Computed values

[DFT (PBEsol)] CrRhPd6 (space group P4/mmm) (remark: doubtful): elastic Debye temperature = 356.9 K
[DFT (r2SCAN)] MgV₂S₄ (space group Imm2), pressurized to 4 GPa: elastic Debye temperature = 424.0 K
[hybrid DFT (HSE06)] ordered Cd₀.₇₅Hg₀.₂₅Se (space group R3m): elastic Debye temperature = 179.5 K
[DFT (PBEsol)] Co5RuAl6 (space group Cmmm): elastic Debye temperature = 646.7 K
[DFT (r2SCAN)] Lu₆Se₅ (space group C2/m), in the unit cell of Sc₆Se₅: elastic Debye temperature = 256.2 K
[DFT (r2SCAN)] NbW₄Mo (space group C2/m): elastic Debye temperature = 391.3 K
[DFT (PBEsol)] Zr₂CrHf₂Mn (space group Cmcm), in the unit cell of Zr₂CrTi₂Mn: elastic Debye temperature = 252.4 K
[DFT (r2SCAN)] L10 VRh: elastic Debye temperature = 456.1 K
[DFT (PBEsol)] MoRuSi (space group P-6m2): elastic Debye temperature = 466.0 K
[SevenNet-l3i5 (machine-learned potential)] CaPbSn₂O₆ (space group Fm-3m): elastic Debye temperature = 471.0 K
[DFT (PBEsol)] ordered In₀.₂Al₀.₈As₀.₈Sb₀.₂ (space group I-4m2), in the unit cell of GaAl₄As₄Sb: elastic Debye temperature = 316.7 K
[DFT (LDA)] MnCo₂Ni (space group P4/mmm) (remark: not the ground state; doubtful): elastic Debye temperature = 629.7 K
[hybrid DFT (HSE06)] SrO₆Br₂ (space group C2/c): elastic Debye temperature = 266.5 K
[DFT (r2SCAN)] Mg₄La₄BiSb₃O₂ (space group Amm2): elastic Debye temperature = 295.3 K
[DFT (r2SCAN)] WMoNi2 (space group P4/mmm), on the lattice of WMoRu2: elastic Debye temperature = 338.8 K
[DFT (PBEsol)] NbRh2Co (space group P4/mmm): elastic Debye temperature = 520.1 K